| Crystal | Space group | Theory | Result |
|---|---|---|---|
| ThCu₂ | P6/mmm, #191 | r2SCAN | largest phonon frequency in the Brillouin zone 207 cm^-1; first moment of the normalized phonon density of states 117 cm^-1; T_D derived from the average phonon frequency 225 K; width of the widest forbidden frequency range between phonon bands 7 cm^-1; zero-point vibrational energy 21.8 meV per atom; constant-volume specific heat capacity at 298 K 0.202 J/g·K |
| Ca2MgPt2 | Immm | r2SCAN | λ_ep 0.22; percentage of the electron-phonon coupling constant λ from the three lowest branches 34 %; critical temperature for superconductivity 0.00 K; anisotropic superconducting transition temperature 0.00 K; γ (with electron-phonon mass enhancement) 6.1 mJ/(K² mol of formula units); D(E_F) including both spins 0.42 per eV per atom |